Crystal & Space group & Functional & Shear modulus [GPa] & Young's modulus [GPa] & Poisson ratio & Density [g/cm³] & Hydrostatic bulk modulus [GPa] & Universal anisotropy index \\
\hline
barium platinum germanide Ba$_5$Pt$_2$Ge & I4/mcm & r²SCAN & 11.7 & 31.0 & 0.33 & 6.81 & 29.8 & 0.16 \\